formula; symmetry; system; method; remark; result
Mg2HgZnTe4; Pmm2; -0.8% biaxial strain in the (100) plane; MACE-MPA-0 (machine-learned potential); -; "E_strain 0.895 meV atom⁻¹; average in-plane stress (σxx + σyy)/2 (tensile > 0) -0.526 GPa"
GaAl2P2Sb; I-4m2; ε_biax = +3% in the (001) plane; MS2; -; "E_strain 14.51 meV atom⁻¹; average in-plane stress (σxx + σyy)/2 (tensile > 0) 3.176 GPa"
GaAl3N4; P-43m; ε_biax = +0.75% in the (001) plane; vdW-DF2; -; "E_strain 1.024 meV atom⁻¹; average in-plane stress (σxx + σyy)/2 (tensile > 0) 2.006 GPa"
L12 PtPd3; Pm-3m; -3% biaxial strain in the (001) plane, other dimensions held; PET-OMat-S (machine-learned potential); -; "E_strain 35.66 meV atom⁻¹; average in-plane stress (σxx + σyy)/2 (tensile > 0) -13.69 GPa"
Ga2Al2As3Sb; C2; ε_biax = -1% in the (001) plane; GFN1-xTB (tight binding); -; "E_strain 1.296 meV atom⁻¹; average in-plane stress (σxx + σyy)/2 (tensile > 0) -0.867 GPa"
CdAs2; I4122; -2.4% uniaxial strain along [110], other dimensions held; PBEsol; -; "E_strain 3.918 meV atom⁻¹; stress along the uniaxial loading direction (positive for tension) -1.968 GPa"
As4S3O; P1; ε_biax = +1.5% in the (001) plane; rVV10; -; "E_strain 2.362 meV atom⁻¹; average in-plane stress (σxx + σyy)/2 (tensile > 0) 1.065 GPa"
LiLa2AuO2Se2; P-4m2; ε_biax = +0.8% in the (001) plane; r2SCAN; -; "E_strain 1.028 meV atom⁻¹; average in-plane stress (σxx + σyy)/2 (tensile > 0) 1.052 GPa"
CsRb2InBr4; P2/m; under uniaxial strain of +3.6% in the [010] direction, other dimensions fixed; r2SCAN; -; "E_strain 3.565 meV atom⁻¹; stress along the uniaxial loading direction (positive for tension) 0.728 GPa"
Y2BiO2; I4/mmm; +3% uniaxial deformation along [100]; HISS; doubtful; E_strain 5.120 meV atom⁻¹
W2SeS2Te; Cm; -0.5% uniaxial strain along [001]; rVV10; -; "E_strain 0.283 meV atom⁻¹; stress along the uniaxial loading direction (positive for tension) -0.854 GPa"
In2Ga2BAs5; I-4m2; +3% uniaxial strain along [110]; PET-OMAD-S (machine-learned potential); -; "E_strain 3.970 meV atom⁻¹; stress along the uniaxial loading direction (positive for tension) 1.928 GPa"